{"compound": "F at the Rh Σ3 (112)[1-10] symmetric tilt GB (fcc)", "system": "solute coverage of one atom per 0.71 nm²", "method": "r2SCAN", "remark": "this method missed its lab check", "segregation energy from a substitutional site in bulk Rh (negative if bound) (most stable site) [eV]": -1.05}